Simulation summary

At the r²SCAN level, Fe3Ni12Ga [P4/mmm] shows an average Bader charge of Fe of 0.53 e, an average Bader charge of Ni of -0.17 e and an average Bader charge of Ga of 0.43 e.